First-principles data

Formula & System & Method & Remark & +2/+1 trap level above the valence band edge of amorphous InGaZn$_{4}$O$_{7}$ [eV] & +2/0 trap level above the valence band edge of amorphous InGaZn$_{4}$O$_{7}$ [eV] \\
\hline
O vacancy with 2 added H atoms near the amorphous HfO$_{2}$/amorphous InGaZn$_{4}$O$_{7}$ interface & distance from interface 1 into the amorphous HfO$_{2}$: 0.2 Å & HSE & one site in one model; one charge is only metastable; a nearby site is lower; a lower state of another sort isn't counted; includes a wider rearrangement of the stack; this method missed its lab check & 6.21 & 3.74 \\